First-principles data

Q: What does r2SCAN give for HgSiSr [P6$_{3}$/mmc] (+1.6% axial strain in the [0001] direction) (remark: doubtful: the k-mesh, or the interpolation on it, may be too coarse)?
A: The tension-positive uniaxial stress is 1.005 GPa.

Q: What does PBEsol+D3(BJ) give for double perovskite GeLa$_{2}$MgO$_{6}$ (+1% axial strain in the [11-20] direction)?
A: The tension-positive uniaxial stress is 2.095 GPa.

Task: estimate the r2SCAN result for F$_{2}$FeO$_{2}$Sr$_{2}$ [I4/mmm] (-2.4% axial strain in the [110] direction) (remark: doubtful: two programs disagree under PBEsol).
Answer: tension-positive uniaxial stress -4.533 GPa

Task: estimate the HSE06 result for L12-ordered Au$_{3}$Cu (-4.5% axial strain in the [111] direction).
Answer: tension-positive uniaxial stress -5.554 GPa

Task: estimate the r2SCAN result for Be$_{2}$LiNaSb$_{2}$ [P-3m1] (+2.4% axial strain in the [11-20] direction).
Answer: tension-positive uniaxial stress 2.232 GPa

Task: estimate the PBEsol result for Au$_{2}$In$_{2}$Sb [P-3m1] (-3% axial strain in the [11-20] direction) (remark: doubtful: the k-mesh, or the interpolation on it, may be too coarse).
Answer: tension-positive uniaxial stress -0.261 GPa

Q: What does SCAN give for inverse perovskite InNTi$_{3}$ (+4.5% axial strain in the [001] direction)?
A: The tension-positive uniaxial stress is 1.930 GPa.

Q: What does r2SCAN give for Ga$_{2}$Sb [P6$_{3}$/mmc] (-1.2% axial strain in the [0001] direction)?
A: The tension-positive uniaxial stress is -0.354 GPa.